HSE06 predicts that a Ga(P) center in GaP (gallium monophosphide) (charge +1, spin 3/2, about Td symmetry, nucleus: P with 4 Ga at 2.35 to 2.36 Å, 7.72 Å from the atom with the most spin, mean of 12 alike) (remark: the ground state is unsure; the isotropic part lacks core polarization) has an isotropic ³¹P hyperfine coupling constant of 6.70 MHz and a dipolar ³¹P hyperfine coupling T (A∥ = A_iso + 2T) of 1.90 MHz.